BN (F-43m), +1.2% uniaxial strain along [001] | HSE06+BSE | refractive index at λ = 589 nm from the Bethe–Salpeter equation 2.256; vs experimental value: unstrained BN (zincblende, F-43m): refractive index 2.117 (nominally at 540-590 nm)
Co<sub>2</sub>AuCu (P4/mmm) | HSE06 | lowest zone-center optical phonon frequency (negative if imaginary) 109.6 cm^-1
Sc<sub>2</sub>PbTiO<sub>6</sub> (R3), +3.6% biaxial strain parallel to (0001), zero out-of-plane strain | HSE06+BSE | E<sub>b</sub>^exc of the direct-exciton ground state 0.624 eV | spectral position of the lowest-energy bright exciton 3.322 eV | refractive index at λ = 589 nm from the Bethe–Salpeter equation 2.452
Sc<sub>3</sub>MgO (Pm-3m) | PBEsol | calculated band gap 0.00 eV
ordered PbS<sub>0.8</sub>Se<sub>0.2</sub> (R-3m) | PBEsol | lowest zone-center optical phonon frequency (negative if imaginary) 32.95 cm^-1
KTlS<sub>5</sub> (Cm) | r2SCAN | lowest zone-center optical phonon frequency (negative if imaginary) 40.06 cm^-1 | one-third of the trace of the high-frequency dielectric tensor 4.633 | directionally averaged long-wavelength refractive index 2.152
ordered AlAs<sub>0.5</sub>Sb<sub>0.5</sub> (R-3m) | PBEsol | stiffness matrix element C13 53.36 GPa | stiffness matrix element C33 131.0 GPa | stiffness matrix element C44 45.48 GPa | Poisson's ratio (Voigt–Reuss–Hill average) 0.300 | longitudinal wave velocity of the polycrystalline aggregate 4.964 km/s | speed of sound (shear waves, polycrystal) 2.655 km/s
CaPdP (P6<sub>3</sub>/mmc) | r2SCAN+SOC | density of states N(E) averaged over approximately E<sub>F</sub> ± 0.2 eV 0.572 states/eV per atom
ScGa<sub>3</sub>Al<sub>2</sub>N<sub>6</sub> (P-4m2) | PBEsol | lowest zone-center optical phonon frequency (negative if imaginary) 93.20 cm^-1 | one-third of the trace of the high-frequency dielectric tensor 5.717 | lattice thermal conductivity (κ<sub>xx</sub> + κ<sub>yy</sub> + κ<sub>zz</sub>)/3 at room temperature 59.95 W/mK | basal-plane (⊥ c) lattice thermal conductivity at room temperature 76.72 W/mK | phonon thermal conductivity along the c-axis at room temperature 26.42 W/mK | κ<sub>l</sub>,avg (300 K, no isotope scattering) 63.07 W/mK
ordered In<sub>0.25</sub>Al<sub>0.5</sub>Ga<sub>0.25</sub>As<sub>0.25</sub>Sb<sub>0.75</sub> (Pm) | r2SCAN | hole effective mass (harmonic mean over directions) 0.130 m₀ | max. Γ phonon freq. (computed cell) 326.2 cm^-1 | mixing enthalpy with respect to Pm InAl<sub>3</sub>AsSb<sub>3</sub> and Pm InGa<sub>3</sub>AsSb<sub>3</sub> -9.168 meV per atom
Rb<sub>2</sub>SF<sub>4</sub>Br<sub>2</sub> (I4/mmm) | PBEsol (remark: doubtful) | hole effective mass (harmonic mean over directions) 0.542 m₀
V<sub>2</sub>CdCl<sub>6</sub> (C2/m) | rVV10 (remark: not the ground state) | volume per atom 23.0 Å^3/atom